First-principles data

Crystal, Symmetry, Theory, Electron mass (in the ab plane) [m_e], Electron mass (along c) [m_e]
Nd3AgSiS7, P6_3, r2SCAN, 1.5, 0.59